Calculated properties

## hexagonal La3FeInS7 [P6_3]
r2SCAN results
K/G: 2.21
longitudinal speed of sound: 4.33 km/s
transverse sound velocity: 2.30 km/s
Debye sound velocity v_D: 2.57 km/s
T_Debye: 266 K
minimum lattice thermal conductivity: 0.60 W/m-K

## tetragonal Ti2AgIn3 [P4/mmm]
r2SCAN results
remark: metallic, and in good metals electrons carry most of the heat
K/G: 1.96
longitudinal speed of sound: 4.36 km/s
transverse sound velocity: 2.40 km/s
Debye sound velocity v_D: 2.68 km/s
T_Debye: 297 K
minimum lattice thermal conductivity: 0.71 W/m-K

## Ba8PdAu2 [C2/m]
r2SCAN results
remark: metallic, and in good metals electrons carry most of the heat
K/G: 2.34
longitudinal speed of sound: 2.20 km/s
transverse sound velocity: 1.15 km/s
Debye sound velocity v_D: 1.29 km/s
T_Debye: 105 K
minimum lattice thermal conductivity: 0.19 W/m-K

## rhombohedral Ga3VO7 [R3m]
r2SCAN results
K/G: 2.62
longitudinal speed of sound: 6.98 km/s
transverse sound velocity: 3.51 km/s
Debye sound velocity v_D: 3.93 km/s
T_Debye: 513 K
minimum lattice thermal conductivity: 1.5 W/m-K

## trigonal TlScMo2O8 [P-3m1]
r2SCAN results
K/G: 2.01
longitudinal speed of sound: 3.83 km/s
transverse sound velocity: 2.10 km/s
Debye sound velocity v_D: 2.34 km/s
T_Debye: 265 K
minimum lattice thermal conductivity: 0.65 W/m-K

## Y3Sc3In2 [Pmmm]
r2SCAN results
remark: metallic, and in good metals electrons carry most of the heat
K/G: 1.60
longitudinal speed of sound: 4.49 km/s
transverse sound velocity: 2.62 km/s
Debye sound velocity v_D: 2.91 km/s
T_Debye: 292 K
minimum lattice thermal conductivity: 0.62 W/m-K

## La6In2N [Fm-3m]
r2SCAN results
remark: metallic, and in good metals electrons carry most of the heat
K/G: 1.45
longitudinal speed of sound: 3.52 km/s
transverse sound velocity: 2.11 km/s
Debye sound velocity v_D: 2.33 km/s
T_Debye: 223 K
minimum lattice thermal conductivity: 0.44 W/m-K

## orthorhombic Ba4P [Fdd2]
r2SCAN+rVV10 results
remark: metallic, and in good metals electrons carry most of the heat
K/G: 1.93
longitudinal speed of sound: 2.48 km/s
transverse sound velocity: 1.37 km/s
Debye sound velocity v_D: 1.53 km/s
T_Debye: 121 K
minimum lattice thermal conductivity: 0.20 W/m-K

## Sr2IrIn3 [P63/mmc]
r2SCAN results
remark: metallic, and in good metals electrons carry most of the heat
K/G: 1.62
longitudinal speed of sound: 3.78 km/s
transverse sound velocity: 2.20 km/s
Debye sound velocity v_D: 2.44 km/s
T_Debye: 248 K
minimum lattice thermal conductivity: 0.53 W/m-K

## triclinic C14H10N2O [P-1]
r2SCAN+rVV10 results
K/G: 2.74
longitudinal speed of sound: 3.75 km/s
transverse sound velocity: 1.86 km/s
Debye sound velocity v_D: 2.08 km/s
T_Debye: 293 K
minimum lattice thermal conductivity: 0.93 W/m-K

## tetragonal Mn2GeSe4 [I-4]
r2SCAN+rVV10 results
K/G: 2.17
longitudinal speed of sound: 3.63 km/s
transverse sound velocity: 1.94 km/s
Debye sound velocity v_D: 2.16 km/s
T_Debye: 221 K
minimum lattice thermal conductivity: 0.49 W/m-K

## Y4MgSe5 [I4/m]
r2SCAN results
remark: metallic, and in good metals electrons carry most of the heat
K/G: 2.15
longitudinal speed of sound: 4.81 km/s
transverse sound velocity: 2.58 km/s
Debye sound velocity v_D: 2.88 km/s
T_Debye: 300 K
minimum lattice thermal conductivity: 0.68 W/m-K